Calculated properties

Rb<sub>3</sub>TaH<sub>8</sub> (space group C2/c)
functional: r²SCAN
electron band mass: 1.00 m0

K<sub>2</sub>YbMgBi<sub>2</sub> (space group P-4m2)
functional: r²SCAN+rVV10
electron band mass: 0.40 m0

antifluorite sodium telluride
functional: r²SCAN+rVV10
electron band mass: 0.25 m0

Sr<sub>2</sub>Fe(PO<sub>4</sub>)<sub>3</sub> (space group C2/c)
functional: r²SCAN+U
electron band mass: 25.00 m0

RbTlB<sub>2</sub>Cl<sub>8</sub> (space group P-3)
functional: r²SCAN+rVV10
electron band mass: 1.40 m0

Fr<sub>2</sub>TlF<sub>3</sub> (space group Cmcm)
functional: r²SCAN
electron band mass: 0.53 m0

CH<sub>3</sub>Cl<sub>3</sub>Sn (space group Pnma)
functional: r²SCAN+rVV10
electron band mass: 0.78 m0

BaZn(BO<sub>3</sub>)F (space group P-6)
functional: r²SCAN
electron band mass: 0.51 m0